Computed values

We ran r2SCAN on a Ge$_{\mathrm{C}}$ center in 3C-SiC [F$\bar{4}$3m] (q = +2, spin state 2S = 2) (remark: rough, as its electronic state depends on the k-points) and found that its minimum principal value of the onsite force-constant tensor Φ$_{ii}$ of the germanium atom is 17.1 eV/Å², its on-site force constant of Ge along the intermediate principal axis is 17.1 eV/Å² and its largest eigenvalue of the on-site force-constant matrix of Ge is 25.6 eV/Å².